formula, case, theory, remark, result
bare Co(0001), "reaction MoO2Cl2 → MoOCl2* + O* at a full inhibitor layer of (dimethylamino)trimethylsilane (bound by SiMe3(NMe2) → SiC5H14N* + ½ H2; 2.0 per nm²), 1.47 nm² cell", optB88-vdW//r2SCAN+rVV10, not checked against measurements, energy change of reaction from isolated reactants to adsorbed products -1.73 eV
aqueous oxidation of the Si-C bond of Si(OH)3-CH2SiH3 (a cluster model of SiC or SiCO) by H2SO5, "microsolvated by 3 additional waters, 1 M etchant with its components preassociated, oxidation via a stepwise route", PBE0-D3(BJ)/SMD//B3LYP-D4, this method missed its lab check, "Gibbs free energy of activation ΔG‡ at 25 °C for the greatest climb from the reactants or any previously reached minimum 126.4 kJ mol⁻¹; log₁₀(k_TST/s⁻¹) per bond (25 °C, [preassociated etchant] = 1 M) -9.3"
gas-phase dissociation Al(SiMe3)Cl2⁻ → AlCl2⁻ + SiMe3, -, ωB97M-V//ωB97X-D3(BJ), not checked against measurements, dissociation energy at 0 K 1.64 eV
dissociation of adsorbed CHNH2 into adsorbed CHNH and H on Cu(111), -, harmonic transition-state theory on RPBE//rev-vdW-DF2, -, log₁₀ of the forward rate constant kf (s⁻¹) at 200 °C 2.9; log₁₀ of the forward rate constant kf (s⁻¹) at 300 °C 4.7; log₁₀ of the forward rate constant kf (s⁻¹) at 400 °C 6.0; log10 of the backward rate constant in site⁻¹ s⁻¹ at 300 °C and unit coverages 6.5